DD-RSH-CAM predicts that AlCrO2Cl2 [Pmm2] has a largest single-site spin moment (m_max) of 2.651 μ_B.

DFT-PBEsol gives GdGa3O6 [R3] (-1.2% uniaxial strain along [0001]) a largest single-site spin moment (m_max) of 6.831 μ_B, a total energy per atom referenced to zero strain of 0.952 meV atom⁻¹ and a longitudinal stress in uniaxial tension (+) or compression (−) of -2.352 GPa.

PBEsol+U gives Fr2MoCuI6 [Fm-3m] (at 0.5 GPa) (remark: not the ground state) a largest single-site spin moment (m_max) of 2.370 μ_B.

DFT-HSE06 gives TlNiF6 [R-3] a largest single-site spin moment (m_max) of 0.880 μ_B.

DFT-r2SCAN gives FrFeF6 [R-3] a largest single-site spin moment (m_max) of 2.410 μ_B.

DFT-HSE06 predicts that paramontroseite vanadium dioxide (-2% biaxial strain parallel to (001)) has a largest single-site spin moment (m_max) of 0.881 μ_B, a total energy per atom referenced to zero strain of 7.031 meV atom⁻¹ and an average of the two in-plane principal stresses (tension taken as positive) of -5.235 GPa.

r2SCAN+rVV10 predicts that Mn3HgTe4 [P1] (-3% uniaxial deformation along [010]) has a largest single-site spin moment (m_max) of 4.486 μ_B.

DFT-PBEsol gives CaCoPtO6 [P312] (at the lattice parameters of CaIrPtO6) (remark: doubtful: two programs disagree under PBEsol) a largest single-site spin moment (m_max) of 1.057 μ_B.